DFT results

compound & functional & remark & result \\
\hline
amorphous Ga29In29Si29Zn13 oxide & r2SCAN+rVV10 & a learned potential made the glass & harmonic phonon specific heat at 500 K 0.580 kJ/(kg K); harmonic phonon specific heat at 600 K 0.605 kJ/(kg K) \\
amorphous Fe57Co30Ta13 & r²SCAN & a learned potential made the glass; some cells are partly ordered & harmonic phonon specific heat at 500 K 0.331 kJ/(kg K); harmonic phonon specific heat at 600 K 0.333 kJ/(kg K) \\
(GeO2)0.738(La2O3)0.026(TeO2)0.236 glass & r2SCAN+rVV10 & a learned potential made the glass & harmonic phonon specific heat at 100 K 0.203 kJ/(kg K); harmonic phonon specific heat at 150 K 0.289 kJ/(kg K); harmonic phonon specific heat at 200 K 0.356 kJ/(kg K); harmonic phonon specific heat at 250 K 0.408 kJ/(kg K); harmonic phonon specific heat at 300 K 0.448 kJ/(kg K); harmonic phonon specific heat at 400 K 0.504 kJ/(kg K) \\
Pd80Si20 glass & r²SCAN & a learned potential made the glass & harmonic phonon specific heat at 100 K 0.179 kJ/(kg K); harmonic phonon specific heat at 150 K 0.220 kJ/(kg K); harmonic phonon specific heat at 200 K 0.240 kJ/(kg K); harmonic phonon specific heat at 250 K 0.251 kJ/(kg K); harmonic phonon specific heat at 300 K 0.258 kJ/(kg K); harmonic phonon specific heat at 400 K 0.265 kJ/(kg K) \\
La0.54Y0.24Al0.22O0.77N0.49 glass & r2SCAN+rVV10 & a learned potential made the glass & harmonic phonon specific heat at 500 K 0.424 kJ/(kg K); harmonic phonon specific heat at 600 K 0.435 kJ/(kg K) \\
amorphous Ta55Hf27Al18 oxide & r2SCAN+rVV10 & a learned potential made the glass & harmonic phonon specific heat at 500 K 0.369 kJ/(kg K); harmonic phonon specific heat at 600 K 0.384 kJ/(kg K) \\
Co65Fe22Nb13 glass (at.%) & r²SCAN & a learned potential made the glass; some cells are partly ordered & harmonic phonon specific heat at 100 K 0.226 kJ/(kg K); harmonic phonon specific heat at 150 K 0.301 kJ/(kg K); harmonic phonon specific heat at 200 K 0.337 kJ/(kg K); harmonic phonon specific heat at 250 K 0.357 kJ/(kg K); harmonic phonon specific heat at 300 K 0.369 kJ/(kg K); harmonic phonon specific heat at 400 K 0.381 kJ/(kg K) \\
Si0.79Al0.21O1.22N0.45 glass & r2SCAN+rVV10 & a learned potential made the glass & harmonic phonon specific heat at 500 K 0.973 kJ/(kg K); harmonic phonon specific heat at 600 K 1.04 kJ/(kg K) \\
amorphous Ge9Se75S16 & r2SCAN+rVV10 & a learned potential made the glass & harmonic phonon specific heat at 100 K 0.237 kJ/(kg K); harmonic phonon specific heat at 150 K 0.284 kJ/(kg K); harmonic phonon specific heat at 200 K 0.308 kJ/(kg K); harmonic phonon specific heat at 250 K 0.322 kJ/(kg K); harmonic phonon specific heat at 300 K 0.330 kJ/(kg K); harmonic phonon specific heat at 400 K 0.339 kJ/(kg K) \\
(La2O3)0.5(Ta2O5)0.5 glass & r2SCAN+rVV10 & a learned potential made the glass & harmonic phonon specific heat at 100 K 0.145 kJ/(kg K); harmonic phonon specific heat at 150 K 0.204 kJ/(kg K); harmonic phonon specific heat at 200 K 0.248 kJ/(kg K); harmonic phonon specific heat at 250 K 0.281 kJ/(kg K); harmonic phonon specific heat at 300 K 0.304 kJ/(kg K); harmonic phonon specific heat at 400 K 0.335 kJ/(kg K) \\
(La2O3)0.536(HfO2)0.4(Ta2O5)0.064 glass & r2SCAN+rVV10 & a learned potential made the glass & harmonic phonon specific heat at 100 K 0.151 kJ/(kg K); harmonic phonon specific heat at 150 K 0.213 kJ/(kg K); harmonic phonon specific heat at 200 K 0.257 kJ/(kg K); harmonic phonon specific heat at 250 K 0.287 kJ/(kg K); harmonic phonon specific heat at 300 K 0.308 kJ/(kg K); harmonic phonon specific heat at 400 K 0.334 kJ/(kg K) \\
amorphous Ge17Se83 & r2SCAN+rVV10 & a learned potential made the glass & harmonic phonon specific heat at 100 K 0.221 kJ/(kg K); harmonic phonon specific heat at 150 K 0.263 kJ/(kg K); harmonic phonon specific heat at 200 K 0.285 kJ/(kg K); harmonic phonon specific heat at 250 K 0.296 kJ/(kg K); harmonic phonon specific heat at 300 K 0.303 kJ/(kg K); harmonic phonon specific heat at 400 K 0.310 kJ/(kg K) \\